DFT results

gaseous HfCl3(OPh), name: trichloro(phenoxo)hafnium / r2SCAN-D4//ωB97X-D3(BJ) (remark: not checked against measurements) / vertical ionization energy 8.73 eV / adiabatic ionization energy 8.37 eV / vertical electron affinity 0.29 eV / adiabatic electron affinity 0.94 eV / anion vertical detachment energy 2.32 eV
gaseous GeMe3(OSiMe3), name: trimethyl(trimethylsiloxy)germane / ωB97M-V//ωB97X-D3(BJ) (remark: not checked against measurements) / vertical ionization energy 9.51 eV / adiabatic ionization energy 8.80 eV
gaseous SnMe3(NHtBu), name: (tert-butylamido)trimethyltin / ωB97M-V//ωB97X-D3(BJ) (remark: not checked against measurements) / vertical ionization energy 7.92 eV / adiabatic ionization energy 7.33 eV
gaseous MnCp(NH2), name: amido(cyclopentadienyl)manganese / r2SCAN-D4//ωB97X-D3(BJ) (remark: not checked against measurements) / vertical ionization energy 6.89 eV / adiabatic ionization energy 6.75 eV / vertical electron affinity 0.06 eV / adiabatic electron affinity 0.19 eV / anion vertical detachment energy 0.40 eV
gaseous WFCl, name: chlorofluorotungsten / r2SCAN-D4//ωB97X-D3(BJ) (remark: not checked against measurements; includes a large, rough spin-orbit shift; a ground state's spin is unsure) / vertical ionization energy 7.92 eV
gaseous MoBr, name: molybdenum monobromide / CCSD(T)//ωB97X-D3(BJ) (remark: not checked against measurements; includes a large, rough spin-orbit shift) / vertical ionization energy 8.12 eV / adiabatic ionization energy 8.10 eV
gaseous LaBr3, name: lanthanum tribromide / PBE0-D3(BJ)//ωB97X-D3(BJ) / vertical ionization energy 9.96 eV
gaseous Al(NEtMe2), name: (ethyldimethylamine)aluminium / ωB97M-V//ωB97X-D3(BJ) (remark: not checked against measurements) / vertical ionization energy 4.40 eV / adiabatic ionization energy 4.35 eV